Simulation summary

With PBEsol ΔSCF on r²SCAN geometries, we obtain for $\mathrm{V_{Y}}$ in cubic yttrium oxide [#206] (charge -3, on the Y site with 6 O at 2.28 Å, atom: Y with 6 O at 2.14 to 2.42 Å, 3.5 Å from the defect) (remark: such values missed their lab check, which had only other elements) a ΔE$_B$(Y 3d) relative to the same site in the perfect lattice of -1.00 eV and an Y 3d core-level shift with respect to the site-averaged pristine bulk value of -1.02 eV.